{"compound": "Mg2CdN2", "space_group": "I4/mmm", "method": "r²SCAN-L", "density of states within about 0.2 eV of the Fermi level [states/eV per atom]": 0.219}
{"compound": "Ca2Sn3O8", "space_group": "C2/m", "system": "+2% strain applied along the [010] axis", "method": "optB88-vdW", "computed smallest direct gap [eV]": 2.401}
{"compound": "Sc2RhNi", "space_group": "P4/mmm", "method": "PET-OMat-S (machine-learned potential)", "remark": "without LO-TO splitting", "highest zone-center phonon frequency [cm⁻¹]": 304}
{"compound": "AlVW", "space_group": "P3m1", "method": "r²SCAN", "density [g/cm³]": 9.876, "mean distance to the nearest neighbour [Å]": 2.634, "lattice constant a [Å]": 4.351, "lattice constant c [Å]": 2.684, "mean distance from the Al site to its 14 nearest neighbours [Å]": 2.840}
{"compound": "Sc2HgIn", "space_group": "Fm-3m", "method": "HSE06", "density of states within about 0.2 eV of the Fermi level [states/eV per atom]": 0.604, "mean Fermi velocity [10⁵ m/s]": 4.286}
{"compound": "Ir4P4TeSe3", "space_group": "R3", "method": "r²SCAN", "hole mass (harmonic mean over directions) [m_e]": 0.553}
{"compound": "wolframite-type indium tantalate", "system": "+0.5% strain applied along the [010] axis", "method": "HSE06", "computed band gap [eV]": 5.32}
{"compound": "CsRbTe", "space_group": "P4/nmm", "system": "biaxially strained by -3% in the (001) plane", "method": "r²SCAN", "strain normal to the (001) plane [%]": 2.743}
{"compound": "Y2ZnAl", "space_group": "Fm-3m", "method": "r²SCAN", "volume [Å³ per atom]": 23.2}
{"compound": "CuGaSi2O6", "space_group": "R32", "method": "r²SCAN", "lowest optical phonon at the zone centre (negative if imaginary) [cm⁻¹]": -175.1}
{"compound": "NbRh4Al5", "space_group": "P4/mmm", "method": "r²SCAN", "resistivity from phonons at 300 K (in the basal plane) [μΩ cm]": 10.86, "resistivity from phonons at 300 K (along c) [μΩ cm]": 14.08, "electron-phonon coupling constant λ": 0.196, "electrons' mean free path at 300 K [nm]": 20.44}
{"compound": "MgRhZn", "space_group": "P-62m", "method": "PBEsol", "bulk modulus [GPa]": 112}
{"compound": "Cs2KMoCl6", "space_group": "Fm-3m", "method": "PBEsol", "largest spin moment on one atom [μB]": 2.117}
{"compound": "Ca2AuPd", "space_group": "P4/mmm", "method": "MACE-MPA-0 (machine-learned potential)", "remark": "without LO-TO splitting", "highest zone-center phonon frequency [cm⁻¹]": 179}
{"compound": "Al2B3N5", "space_group": "R3m", "system": "biaxially strained by -2.25% in the (0001) plane", "method": "r²SCAN", "remark": "doubtful", "lattice thermal conductivity along the c axis at 300 K [W/(m K)]": 56.67}
{"compound": "nickel phosphorus triselenide", "space_group": "C2/m", "system": "biaxially strained by +2.4% in the (001) plane", "method": "rVV10", "remark": "not the ground state", "lowest optical phonon at the zone centre (negative if imaginary) [cm⁻¹]": 66.10}
{"compound": "Rb2MoF4Br2", "space_group": "I4/mmm", "method": "HSE06", "lowest optical phonon at the zone centre (negative if imaginary) [cm⁻¹]": -79.14}
{"compound": "HfTiWSi6", "space_group": "P2", "method": "r²SCAN", "electron-phonon coupling constant λ": 0.255, "electrons' mean free path at 300 K [nm]": 14.68}
{"compound": "CsYCdI6", "space_group": "P312", "method": "PET-OMAD-S+D3(BJ) (machine-learned potential)", "remark": "doubtful: it relaxed to a cell whose proportions differ from the given one's by over 8%", "formation energy [eV per atom]": -1.45}
{"compound": "BaLaNi2Bi2", "space_group": "P-3m1", "method": "HSE06", "formation energy [eV per atom]": -0.68}
{"compound": "MgHgTe2", "space_group": "P3m1", "method": "PBEsol", "remark": "doubtful: the gap is so narrow that the bands may be inverted", "mean electron effective mass [electron masses]": 0.04}
{"compound": "Pb2FeWO6", "space_group": "Fm-3m", "method": "PBEsol", "remark": "without LO-TO splitting", "highest zone-center phonon frequency [cm⁻¹]": 775}
{"compound": "InScTe", "space_group": "P4/nmm", "method": "r²SCAN+rVV10", "density of states within about 0.4 eV of the Fermi level [states/eV per atom]": 0.667}
{"compound": "Y2Sc3In2N7", "space_group": "R3m", "system": "(0001) plane strained biaxially by -4.5%, remaining dimensions unchanged", "method": "r²SCAN+D3(BJ)", "energy relative to the unstrained cell [meV/atom]": 86.52, "mean in-plane stress, positive in tension [GPa]": -27.14}